First-principles data

[PBE0-D3(BJ)//ωB97X-D3(BJ)] gaseous IrH2Cl2⁺, triplet, cation of: dichlorodihydridoiridium (remark: the singlet is spin-contaminated, so the true gap is probably about twice this): electronic energy of the singlet relative to the triplet = 0.83 eV